Calculated properties

Q: What does harmonic transition-state theory on optB88-vdW//rev-vdW-DF2 give for the reaction TiCpNCl2* + H* → TiCpNCl* + HCl* on N/Ti-terminated TiN(100) (remark: the same calculation in rev-vdW-DF2 missed its lab check on barriers; a lower minimum lies just before the saddle; probably too high; only an estimate, as no saddle converged; a reactant or product has no intact minimum)?
A: The log10 of the forward rate coefficient in s⁻¹ per surface site at 200 °C, for unit coverages of the reactants is -8.5, the log10 of the forward rate coefficient in s⁻¹ per surface site at 300 °C, for unit coverages of the reactants is -4.3 and the log10 of the forward rate coefficient in s⁻¹ per surface site at 400 °C, for unit coverages of the reactants is -1.3.